According to DFT-r2SCAN, PbTiAs2O8 (No. 12) (+4.5% biaxial strain in the (010) plane, other dimensions held) has a strain energy per atom of 19.13 meV per atom and a mean in-plane stress σ_∥ (positive = tensile) of 4.838 GPa.
At the DFT-PBEsol level, PtAlIn (No. 129) (+2.25% uniaxial strain along [100]) (remark: doubtful) shows a strain energy per atom of 3.245 meV per atom.
At the MEAM (force field) level, FeCoMn (Pnma) (+1% uniaxial strain along [010]) shows a strain energy per atom of 0.761 meV per atom and a σ_uniaxial (tensile > 0) of 2.087 GPa.
According to DFT-r2SCAN, Hg4ZnSeTe4 (No. 160) (+1% uniaxial strain along [0001], other dimensions held) has a strain energy per atom of 0.673 meV per atom and a σ_uniaxial (tensile > 0) of 0.723 GPa.
At the DFT (LDA) level, PbSnSe2 (No. 38) (+1% uniaxial strain along [010]) shows a strain energy per atom of 0.496 meV per atom and a σ_uniaxial (tensile > 0) of 0.610 GPa.
At the DFT-PBEsol level, pre-perovskite PTO (-1.2% uniaxial strain along [001]) shows a strain energy per atom of 1.059 meV per atom and a σ_uniaxial (tensile > 0) of -1.925 GPa.
According to SevenNet-0 (machine-learned potential), SrPbCu4O6 (No. 12) (-1.5% uniaxial strain along [100]) has a strain energy per atom of 1.592 meV per atom and a σ_uniaxial (tensile > 0) of -2.490 GPa.
At the DFT-r2SCAN level, LuGa2Al2 (No. 139) (+1% biaxial strain in the (001) plane) (remark: doubtful) shows a strain energy per atom of 1.562 meV per atom.
At the DFT-PBEsol level, Ga4TaNb3O16 (No. 5) (-3.6% uniaxial strain along [001], other dimensions held) shows a strain energy per atom of 14.89 meV per atom and a σ_uniaxial (tensile > 0) of -12.22 GPa.
According to PET-MAD-S 1.6 (machine-learned potential), LaZnHfAs3 (P21/m) (+2.4% uniaxial strain along [001]) has a strain energy per atom of 2.306 meV per atom and a σ_uniaxial (tensile > 0) of 1.403 GPa.
According to DFT-PBEsol, In7P2As3Sb2 (No. 160) (+1.5% uniaxial strain along [0001]) has a strain energy per atom of 1.692 meV per atom and a σ_uniaxial (tensile > 0) of 1.259 GPa.
At the PET-MAD-S 1.6 (machine-learned potential) level, PdSn4 (Ccce) (+2% uniaxial strain along [100]) shows a strain energy per atom of 1.680 meV per atom and a σ_uniaxial (tensile > 0) of 1.119 GPa.
At the MACE-MPA-0 (machine-learned potential) level, La2YBiO4Te2 (Amm2) (-3% uniaxial strain along [010]) shows a strain energy per atom of 7.593 meV per atom and a σ_uniaxial (tensile > 0) of -3.826 GPa.
According to PET-OMat-S (machine-learned potential), Ba2SrCu3As3 (R32) (+1% uniaxial strain along [11-20]) has a strain energy per atom of 0.788 meV per atom and a σ_uniaxial (tensile > 0) of 0.991 GPa.
According to AM05, chalcopyrite silver aluminium selenide (+1% biaxial strain in the (001) plane) has a strain energy per atom of 0.826 meV per atom and a mean in-plane stress σ_∥ (positive = tensile) of 0.548 GPa.
At the PET-OMat-S (machine-learned potential) level, CoSb2-type iridium pernitride (+1% uniaxial strain along [010], other dimensions held) shows a strain energy per atom of 2.394 meV per atom and a σ_uniaxial (tensile > 0) of 8.188 GPa.
According to SevenNet-l3i5+D3(BJ) (machine-learned potential), orthorhombic lanthanum tantalate (+2.25% shear strain between [001] and [100]) has a strain energy per atom of 1.963 meV per atom and a τ of 2.039 GPa.
At the SevenNet-l3i5 (machine-learned potential) level, Sc2Cr2CSi2 (No. 12) (+1% uniaxial strain along [001]) (remark: doubtful: it relaxed to a cell whose proportions differ from the given one's by over 8%) shows a strain energy per atom of 0.471 meV per atom and a σ_uniaxial (tensile > 0) of 1.090 GPa.
At the DFT-r2SCAN level, Ba5Hf4O13 (No. 139) (-2% uniaxial strain along [001]) shows a strain energy per atom of 5.071 meV per atom and a σ_uniaxial (tensile > 0) of -5.288 GPa.
According to DFT-r2SCAN, Sn2Ge3Se2Te3 (No. 44) (+3% uniaxial strain along [001], other dimensions held) has a strain energy per atom of 2.677 meV per atom and a σ_uniaxial (tensile > 0) of 0.961 GPa.
According to MACE-MPA-0 (machine-learned potential), LiLa2FeO6 (No. 148) (-2% biaxial strain in the (11-20) plane) (remark: not the ground state) has a strain energy per atom of 6.121 meV per atom and a mean in-plane stress σ_∥ (positive = tensile) of -4.296 GPa.
At the DFT-r2SCAN level, In3AlGaPAs4 (No. 5) (-3% biaxial strain in the (100) plane) shows a strain energy per atom of 15.08 meV per atom and a mean in-plane stress σ_∥ (positive = tensile) of -3.234 GPa.
According to DFT-PBEsol, MgPdAu6 (No. 139) (-2.4% biaxial strain in the (001) plane) (remark: doubtful) has a strain energy per atom of 8.467 meV per atom.
At the DFT-r2SCAN level, CuNbO3 (C2/m) (+4.5% uniaxial strain along [100], other dimensions held) shows a strain energy per atom of 8.096 meV per atom and a σ_uniaxial (tensile > 0) of 4.725 GPa.
According to r²SCAN+D3(BJ), InGaSSe (No. 160) (-0.8% biaxial strain in the (0001) plane) has a strain energy per atom of 1.138 meV per atom and a mean in-plane stress σ_∥ (positive = tensile) of -0.908 GPa.
At the DFT-PBEsol level, Sr2Cu2ZrSe5 (No. 12) (+1.5% uniaxial strain along [010]) shows a strain energy per atom of 1.482 meV per atom and a σ_uniaxial (tensile > 0) of 1.453 GPa.
At the DFT-PBEsol level, Zn3Ga2Se6 (No. 146) (+2% biaxial strain in the (10-10) plane, other dimensions held) shows a strain energy per atom of 5.731 meV per atom and a mean in-plane stress σ_∥ (positive = tensile) of 2.048 GPa.
According to PET-OMat-S (machine-learned potential), Hf2PtGe (P21/m) (+0.5% biaxial strain in the (001) plane) has a strain energy per atom of 0.089 meV per atom and a mean in-plane stress σ_∥ (positive = tensile) of 0.465 GPa.
At the MACE-MPA-0 (machine-learned potential) level, NiAgCu6 (No. 25) (-1% biaxial strain in the (010) plane) shows a strain energy per atom of 2.111 meV per atom and a mean in-plane stress σ_∥ (positive = tensile) of -2.748 GPa.
At the MACE-MPA-0 (machine-learned potential) level, Zr5Ni4Al (No. 83) (+1.6% uniaxial strain along [110]) shows a strain energy per atom of 1.091 meV per atom and a σ_uniaxial (tensile > 0) of 1.296 GPa.
According to MACE-MPA-0 (machine-learned potential), Cu2CdGeS2Te2 (Ama2) (+0.8% biaxial strain in the (100) plane) has a strain energy per atom of 0.798 meV per atom and a mean in-plane stress σ_∥ (positive = tensile) of 0.647 GPa.
At the MACE-MPA-0 (machine-learned potential) level, Ba4ZrTaRu2O12 (No. 166) (-0.5% biaxial strain in the (0001) plane) shows a strain energy per atom of 0.472 meV per atom and a mean in-plane stress σ_∥ (positive = tensile) of -1.021 GPa.